Relaxed structures from a DFT study of CH2C(O)O adsorbed on Rh(100)

They can include metastable forms and reference structures, such as a clean host or a free molecule. Learned potentials proposed many of the starting structures, and made any amorphous part.

A slab (C2H2O2Rh80), relaxed in rev-vdW-DF2 with the first 48 atoms held:
86
Lattice="10.7803 0 0 0 10.7803 0 0 0 22.5" pbc="T T F"
Rh 0 0 6
Rh 2.695 0 6
Rh 5.39 0 6
Rh 8.085 0 6
Rh 0 2.695 6
Rh 2.695 2.695 6
Rh 5.39 2.695 6
Rh 8.085 2.695 6
Rh 0 5.39 6
Rh 2.695 5.39 6
Rh 5.39 5.39 6
Rh 8.085 5.39 6
Rh 0 8.085 6
Rh 2.695 8.085 6
Rh 5.39 8.085 6
Rh 8.085 8.085 6
Rh 1.347 1.347 7.906
Rh 4.043 1.347 7.906
Rh 6.738 1.347 7.906
Rh 9.433 1.347 7.906
Rh 1.347 4.043 7.906
Rh 4.043 4.043 7.906
Rh 6.738 4.043 7.906
Rh 9.433 4.043 7.906
Rh 1.347 6.738 7.906
Rh 4.043 6.738 7.906
Rh 6.738 6.738 7.906
Rh 9.433 6.738 7.906
Rh 1.347 9.433 7.906
Rh 4.043 9.433 7.906
Rh 6.738 9.433 7.906
Rh 9.433 9.433 7.906
Rh 0 0 9.811
Rh 2.695 0 9.811
Rh 5.39 0 9.811
Rh 8.085 0 9.811
Rh 0 2.695 9.811
Rh 2.695 2.695 9.811
Rh 5.39 2.695 9.811
Rh 8.085 2.695 9.811
Rh 0 5.39 9.811
Rh 2.695 5.39 9.811
Rh 5.39 5.39 9.811
Rh 8.085 5.39 9.811
Rh 0 8.085 9.811
Rh 2.695 8.085 9.811
Rh 5.39 8.085 9.811
Rh 8.085 8.085 9.811
Rh 1.349 1.345 11.734
Rh 4.029 1.334 11.742
Rh 9.437 1.343 11.73
Rh 6.735 1.352 11.723
Rh 1.347 4.043 11.724
Rh 4.046 4.043 11.722
Rh 6.735 4.042 11.722
Rh 9.429 4.043 11.723
Rh 1.342 6.748 11.747
Rh 6.736 6.732 11.719
Rh 9.442 6.745 11.736
Rh 4.028 6.751 11.74
Rh 4.048 9.433 11.731
Rh 6.746 9.435 11.724
Rh 1.351 9.432 11.758
Rh 9.448 9.429 11.756
Rh 5.409 0.004 13.546
Rh 8.077 0.006 13.55
Rh 2.699 2.713 13.549
Rh 10.775 2.707 13.546
Rh 10.775 5.363 13.548
Rh 5.41 8.081 13.544
Rh 8.062 8.078 13.548
Rh 2.725 0.059 13.615
Rh 10.754 0.056 13.634
Rh 5.392 2.697 13.554
Rh 8.08 2.698 13.551
Rh 2.698 5.377 13.551
Rh 5.392 5.387 13.554
Rh 8.079 5.385 13.551
Rh 2.747 8.034 13.618
Rh 10.729 8.031 13.631
O 2.296 9.455 15.19
C 0.991 9.451 15.513
O 0.386 8.321 15.636
C 0.317 10.714 15.733
H 0.948 0.765 16.058
H 10.132 10.634 16.241

A slab (C2H2O2Rh80), relaxed in rev-vdW-DF2 with the first 48 atoms held:
86
Lattice="10.7803 0 0 0 10.7803 0 0 0 22.5" pbc="T T F"
Rh 0 0 6
Rh 2.695 0 6
Rh 5.39 0 6
Rh 8.085 0 6
Rh 0 2.695 6
Rh 2.695 2.695 6
Rh 5.39 2.695 6
Rh 8.085 2.695 6
Rh 0 5.39 6
Rh 2.695 5.39 6
Rh 5.39 5.39 6
Rh 8.085 5.39 6
Rh 0 8.085 6
Rh 2.695 8.085 6
Rh 5.39 8.085 6
Rh 8.085 8.085 6
Rh 1.347 1.347 7.906
Rh 4.043 1.347 7.906
Rh 6.738 1.347 7.906
Rh 9.433 1.347 7.906
Rh 1.347 4.043 7.906
Rh 4.043 4.043 7.906
Rh 6.738 4.043 7.906
Rh 9.433 4.043 7.906
Rh 1.347 6.738 7.906
Rh 4.043 6.738 7.906
Rh 6.738 6.738 7.906
Rh 9.433 6.738 7.906
Rh 1.347 9.433 7.906
Rh 4.043 9.433 7.906
Rh 6.738 9.433 7.906
Rh 9.433 9.433 7.906
Rh 0 0 9.811
Rh 2.695 0 9.811
Rh 5.39 0 9.811
Rh 8.085 0 9.811
Rh 0 2.695 9.811
Rh 2.695 2.695 9.811
Rh 5.39 2.695 9.811
Rh 8.085 2.695 9.811
Rh 0 5.39 9.811
Rh 2.695 5.39 9.811
Rh 5.39 5.39 9.811
Rh 8.085 5.39 9.811
Rh 0 8.085 9.811
Rh 2.695 8.085 9.811
Rh 5.39 8.085 9.811
Rh 8.085 8.085 9.811
Rh 1.343 1.343 11.73
Rh 6.745 1.339 11.736
Rh 4.043 1.352 11.723
Rh 1.352 4.045 11.723
Rh 4.042 4.045 11.722
Rh 6.732 4.044 11.719
Rh 9.435 4.034 11.724
Rh 4.043 6.735 11.722
Rh 9.433 6.732 11.731
Rh 1.334 6.751 11.742
Rh 6.751 6.753 11.74
Rh 1.344 9.431 11.735
Rh 4.043 9.433 11.724
Rh 6.748 9.438 11.747
Rh 9.429 1.332 11.756
Rh 9.432 9.429 11.757
Rh 2.707 0.005 13.546
Rh 5.363 0.006 13.548
Rh 0.006 2.704 13.549
Rh 8.078 2.718 13.548
Rh 0.004 5.371 13.546
Rh 8.081 5.37 13.544
Rh 2.713 8.081 13.549
Rh 0.055 0.026 13.634
Rh 8.031 0.051 13.63
Rh 2.698 2.7 13.551
Rh 5.385 2.701 13.551
Rh 2.697 5.388 13.554
Rh 5.387 5.388 13.554
Rh 8.035 8.033 13.618
Rh 0.059 8.055 13.615
Rh 5.377 8.082 13.551
O 9.455 8.485 15.19
C 9.45 9.79 15.513
O 8.319 10.395 15.635
C 10.712 10.465 15.733
H 0.764 9.836 16.061
H 10.63 0.65 16.24
